| Formula | Symmetry | Case | Functional | Result |
|---|---|---|---|---|
| Mg30NiVO32 | P4/mmm | at 300 K | r²SCAN+U | phonon thermal conductivity (κ_ph) 35 W/m·K; isotopically pure κ_ph 36 W/m·K; κ_L at 100 nm grain size 14 W/m·K; lattice thermal diffusivity α_L 11 mm²/s; volumetric heat capacity at constant volume 3.29 MJ/(m³ K); heat-capacity-weighted relative anharmonic linewidth (% of phonon frequency) 0.73 |
| MnInTaO₆ | P4₂nm | - | r²SCAN+U and HSE06 | ε(0) 21.3 |